First-principles data

Formula; Space group; System; Method; Result; expt.
Hf3 O8 Sn1; P2, monoclinic; -; Boltzmann equation in r²SCAN; "Wigner coherence term as a fraction of the total lattice thermal conductivity at room temperature (r2SCAN, Boltzmann transport) 2.69 %; κL anisotropy (max/min) at room temperature from the r²SCAN phonon BTE 1.55; lowest directional κL at room temperature (r2SCAN, phonon BTE) 8.49 W/m-K; r2SCAN BTE mode-averaged phonon linewidth normalized by frequency at room temperature 1.28 %; isotropic average of the lattice thermal conductivity tensor at room temperature (Boltzmann transport, r2SCAN meta-GGA) 11.41 W/m-K; isotropically averaged lattice contribution to the thermal conductivity for a crystallite size of 20 nm at room temperature (DFT, r2SCAN) 4.23 W/m-K"; -
Ag1 Cl6 Cs2 Sc1; Fm-3m, cubic; -; HSE06; theoretical band-gap energy 4.9 eV; -
O8 Sn1 W2; P2/c, monoclinic; -; DD-RSH-CAM with spin-orbit coupling; theoretical band-gap energy 5.5 eV; -
Pd1 S1 Sn1; P213, cubic; -; r2SCAN; magnetic moment 0.0 μ_B/atom; -
zinc-blende InSb; F-43m, cubic; -; r²SCAN+rVV10; "density 5.67 g/cm^3; decomposition energy (negative if stable) -183 meV atom⁻¹; cohesive energy per atom 2.92 eV per atom"; density = 5.78 g/cm³ (cubic), cohesive energy = 523 kJ/mol (enthalpy of atomization)
Cu1 Ga3 Li4; P-4m2, tetragonal; -; r2SCAN; "density 4.49 g/cm^3; decomposition energy (negative if stable) -13 meV atom⁻¹; cohesive energy per atom 2.68 eV per atom; density of states at the Fermi level 0.22 per eV per atom"; -
Fe13 Si2 (111) surface; P-1, triclinic; -; r2SCAN; vacuum work function 4.4 eV; -
C1 O2 Sc3; Immm, orthorhombic; -; phonons alone in r²SCAN, at 300 K; electron MFP at room temperature from r²SCAN 12.0 nm; -
Ca1 O8 Te3; C2/c, monoclinic; -; r2SCAN; r2SCAN Boltzmann-transport lattice thermal conductivity κl along the best-conducting direction at room temperature 5.78 W/m-K; -
Ag2 Mg1 (110) surface; Cmcm, orthorhombic; -; r2SCAN; vacuum work function 3.7 eV; -
Nb2 Ni1 Si2 (211) surface; P4/mbm, tetragonal; nonmagnetic calculation; r2SCAN; vacuum work function 4.5 eV; -
La7 N2 Sn3; Cmmm, orthorhombic; -; PBEsol; magnetic moment 0.0 μ_B/atom; -
Nb1 O5 Ta1; Pnma, orthorhombic; -; r2SCAN; "rigidity modulus 41 GPa; Young's modulus of elasticity 109 GPa"; -
Os1 Tm3; Pnma, orthorhombic; -; linear response in r²SCAN; electron-phonon coupling parameter λel-ph 0.40; -
BaBiSe2F; P4/nmm; start: HSE06; G₀W₀@HSE06 with spin-orbit coupling; "G₀W₀ margin of the topological class 3.62 eV; signed inversion gap at the G0W0 level (negative when bands are inverted) 3.62 eV"; -
Ba1 Ge4 O9; P-6c2, hexagonal; -; r2SCAN; magnetic moment 0.0 μ_B/atom; -